With transition-state theory on RPBE//r2SCAN+rVV10, we obtain for the etch step *OH + *OH → *O + H2O(g) (H2O forming from OH and a neighbouring OH; once the site has reacted with 2 HBr) on pristine (101) facet of anatase TiO₂ (1.16 nm² slab model) (remark: not checked against measurements; the initial surface may have a lower form) a log₁₀ k at 25 °C (barrier crossing, k in s⁻¹) of -0.8, a log₁₀ k at 250 °C (barrier crossing, k in s⁻¹) of 4.8 and a log₁₀ k at 600 °C (barrier crossing, k in s⁻¹) of 7.8.
Calculations on the reaction Ca-O + H2 → Ca-H + H-O of one molecule with one Ca-O bond in CaMgSi₂O₆ in non-crystalline form (one reaction site selected for a low transition state, bond length 2.31 Å, 6 O on the attacked Ca, 1 Si and 2 Ca on the leaving O, angles to that bond at O of 108° and 132°) with rev-vdW-DF2 on r2SCAN+rVV10 geometries (remark: not checked against measurements; a learned potential made the glass; the search is unsure in glasses with a metal) yield an initial-state energy (molecule next to the bond) referenced to the free gas and the bare glass of 0.05 eV.
Calculations on a substitutional B impurity at the Si site neighboring an interstitial H atom (B_Si–Hᵢ) in hafnium silicate (I4₁/amd, tetragonal) (charge 0, atom: B with 3 O at 1.39 to 1.41 Å, part of the defect) with HSE06 ΔSCF on r2SCAN geometries (remark: such values missed their lab check, which had only other elements) yield a B 1s binding energy minus that of boron substituting for silicon in charge state -1 of 0.52 eV.
With r2SCAN+rVV10, we obtain for the reaction SiH3(g) + Cl* → SiH3Cl(g) (abstraction by a radical) at a surface Ge atom on Cl-covered Ge(110) (1.36 nm² cell) (remark: this method missed its lab check on barriers; includes the strain of a crowded layer; no saddle was found) an Ea from the start of the path of 0.00 eV and a maximum uphill energy along the full pathway through desorption, from any state to any later one of 0.36 eV.
Calculations on the intermediate in the aqueous oxidation of the Si-H bond of SiH-H on an edge of a ten-atom cage cut from silicon and capped with H, as on a (100) face (a cluster model of silicon) by ClO⁻ (3 further explicit waters, etchant at 1 mol/L, multistep oxidation; at this point: adduct) with B3LYP-D4/C-PCM yield a r(Si–H_leaving) of 1.487 Å, an internuclear separation R(Si–O) of the new bond of 2.354 Å and an angle of the new bond relative to the bond to the leaving group of 73 deg.
Calculations on the band of the skeletal bend at C bonded to Ni and O (mixed with the skeletal bend at Ni bonded to three C and three Rh; 2 modes per cell) at the reacting site after the step Ni(CO)4 → Ni(CO)3* + CO* on bare Rh(111) surface (A_cell = 1.0 nm²) with r2SCAN+rVV10 (remark: not checked against measurements; the product may have lower forms) yield a per-cell infrared absorption intensity for light polarized normal to the surface of 0.0 km/mol.
Calculations on the reaction cyclo[CH2CH2CH2CH2CH2CH]* → cyclo[CH2CH2CH2CH2CHCH]* + H* on Si/Ti-terminated Ti5Si3(0001) with optB88-vdW//rev-vdW-DF2 (remark: not checked against measurements; the program warned about an electronic state) yield a reaction energy relative to isolated adsorbed species, without coadsorbate interactions of -0.67 eV.
Calculations on the C interstitial near the Al₂O₃/4H-SiC(0001) interface (0.7 Å into the amorphous Al2O3 from interface 1, the Si face, (0001), of 4H-SiC against Al2O3, bonded to 1 C + 3 Si at charge +2, bonded to 4 Si at charge -2) with TASK (remark: one site in one model; includes a wider rearrangement of the stack; the defect moves or rebonds away from this site; not converged with the cell's size; its depth differs with its charge; the same calculation in HSE06 missed its lab check) yield a disproportionation energy U_eff for 2 D^q → D^(q+1) + D^(q−1), q = 0 of 0.71 eV.
With DD-r2SCAN, we obtain for a substitutional Na impurity at the Zn site neighboring an O-site vacancy (Na_Zn–V_O) in wurtzite zinc oxide (P6₃mc, hexagonal) (μ_tot(q = +1) = 0 μB, μ_tot(q = 0) = 1 μB) (remark: one charge is never the lowest (negative U); from an extrapolated curve; such values missed their lab check) a relaxation energy in charge state 0, from the equilibrium geometry of charge state +1 of 1.08 eV and a Huang-Rhys parameter for charge state 0, from the relaxed geometry of charge state +1 of 60.
Calculations on BN (P63mc) (wurtzite structure, in shear on (0001) along [1-100], other stresses relaxed) with r2SCAN meta-GGA (remark: past the first instability in r2SCAN) yield a true shear stress at a shear strain of 28% of 72.8 GPa, a true shear stress at a shear strain of 31.5% of 74.2 GPa and a true shear stress at a shear strain of 32.4% of 74.1 GPa.
With rev-vdW-DF2, we obtain for the SiH₂CH₃ adsorbate on a tetragonal MoSi₂(112) slab with Si termination and a pre-existing F adlayer of 16.9 atoms nm⁻² (lateral cell area: 1.24 nm²) (remark: the surface itself rearranges; the layer rearranges into a higher form than its reference, and a lower one may exist; an adsorbed state may be short-lived; the layer has a lower arrangement that the search missed; may include a further rebuilding of the surface) a q_Bader(ads) of 0.41 e, an adsorbate-induced work function change of -0.42 eV and a highest harmonic wavenumber of the adsorbate of 3072 cm-1.
With r2SCAN+rVV10, we obtain for initially clean Au(111) after adsorption of 20.6 O atoms per nm² (A = 0.87 nm² per surface cell) (remark: a rebuilt layer, which a real surface needn't reach) a nbb,broken per simulation cell of 45.
With ωB97M-V//ωB97X-D3(BJ), we obtain for gaseous Y(NMe2)3 (name: tris(dimethylamido)yttrium) (remark: not checked against measurements) a vertical ionisation energy (VIE) of 7.43 eV, an IP_ad of 6.86 eV, a vertical electron affinity EA_v of 0.03 eV, an adiabatic electron affinity EA_ad of 0.34 eV and an E(neutral) − E(anion) at the anion's equilibrium geometry of 0.53 eV.
Calculations on an interstitial H atom neighboring an O interstitial (Hᵢ–Oᵢ) in m-hafnia (N↑ − N↓ equivalent to 1 μB at q = -2 and 0 μB at q = -3, higher-lying local minimum at q = -3) with r2SCAN meta-GGA (remark: one charge is never the lowest (negative U); the pair isn't bound at some charges; such energies were too low in their lab check) yield an E_opt (vertical), electron photoionization to the conduction band from charge -3 of 4.07 eV.
Calculations on wurtzite-structure ZnS with 8.33% of its cation sites occupied by Mg (unstressed, one Zn₄₄Mg₄S₄₈ SQS, uniform polarity inversion across the flat-layer hexagonal state) with HSE06 on r2SCAN+rVV10 geometries yield a theoretical band-gap energy (at the transition state) of 2.7 eV.
Calculations on WF₆ on AlN(101̄0) capped by one F per surface Al and one H per surface N (undissociated, 1.08 molecules/nm²) with rev-vdW-DF2//r2SCAN+rVV10 (remark: not checked against measurements) yield a ΔE_ads (negative means binding) of -0.34 eV.